Compound, Space group, Case, Theory, Result
In3AsS2, Immm, -, r2SCAN meta-GGA, length of lattice vector a 3.967 angstrom; lattice parameter b 5.631 angstrom; c lattice constant 12.07 angstrom; mass density 5.954 g/cm^3; average nearest-neighbor distance ⟨dNN⟩ 2.763 angstrom; shortest interatomic distance 2.739 angstrom
Bi6TeO12, R-3, "Ge substituting for Bi, 16.7% Ge", optB86b-vdW, calculated HOMO-LUMO gap 0.598 eV